DFT results

At the r2SCAN+rVV10 level, C6H7AuN4 (space group P-1, triclinic) shows a m_e* of 2.90 m_0.

According to HSE, PbAtBr2 (space group C2/m) has a calculated electronic band gap of 2.10 eV.